First-principles data

P at the coincidence interface of Rh(111) with Ti-terminated TiN(111), substituting on the most open Rh site, one solute atom per 1.00 nm², matched at 16:13 surface cells, rotated by 13.9°, TiN strained by -0.4% and -0.4%
functional: r²SCAN
remark: not checked against measurements; an idealized interface, with no sites tried inside the TiN
ΔE_seg (bulk Rh substitutional reference, negative = exothermic segregation): -0.17 eV

Zn at the Σ5 symmetric tilt grain boundary on the (310) plane with [001] tilt axis in fcc Rh, substituting for Rh 2.3 Å from the boundary plane, one solute atom per 0.91 nm²
functional: r²SCAN
remark: this method missed its lab check
ΔE_seg (bulk Rh substitutional reference, negative = exothermic segregation): -0.03 eV

F at the Rh/SiO2 coincidence phase boundary, (111) plane of Rh against the O-terminated (0001) plane of α-quartz SiO2, most stable interstitial site, one solute atom per 0.81 nm², matched at 13:4 surface cells, rotated by 13.9°, SiO2 strained by -1.5% and -1.5%
functional: r²SCAN
remark: not checked against measurements; an idealized interface, with no sites tried inside the SiO2; a lower, rearranged form isn't counted
ΔE_seg (bulk Rh substitutional reference, negative = exothermic segregation): -2.91 eV

S at the Rh/TaN coincidence phase boundary, (111) plane of Rh against the Ta-terminated (0001) plane of WC-type TaN, one solute atom per 1.00 nm², matched at 16:13 surface cells, rotated by 13.9°, TaN strained by 1.5% and 1.5%
functional: r²SCAN
remark: not checked against measurements; an idealized interface, with no sites tried inside the TaN
segregation energy at the preferred site with respect to the substitutional position in bulk Rh (negative = exothermic): -0.69 eV

interfacial Cl at coincident Rh(111)/w-AlN(000-1) (N-terminated), one solute atom per 0.75 nm², matched at 4:3 surface cells, rotated by 30°, AlN strained by -0.1% and -0.1%
functional: r²SCAN
remark: not checked against measurements; an idealized interface, with no sites tried inside the AlN
segregation energy at the preferred site with respect to the substitutional position in bulk Rh (negative = exothermic): -1.66 eV

magnesium at the coincidence-lattice interface of rhodium (111) with the aluminum-terminated (0001) face of α-phase Al2O3, one solute atom per 0.75 nm², matched at 3:1 surface cells, rotated by 30°, Al2O3 strained by -2.2% and -2.2%
functional: r²SCAN
remark: not checked against measurements; an idealized interface, with no sites tried inside the Al2O3; the cell's two interfaces act on each other across the thin layer; a lower structure may exist; a lower, rearranged form isn't counted; the host has moments that may be an artifact
segregation energy at the preferred site with respect to the substitutional position in bulk Rh (negative = exothermic): -0.42 eV

S at the coincidence heterointerface of Rh(111) on Si-terminated 3C-SiC(111), substituting for Rh 2.6 Å from the interface plane, one solute atom per 0.75 nm², matched at 4:3 surface cells, rotated by 30°, SiC strained by 0.7% and 0.7%
functional: r²SCAN
remark: not checked against measurements; an idealized interface, with no sites tried inside the SiC
ΔE_seg (bulk Rh substitutional reference, negative = exothermic segregation): -0.72 eV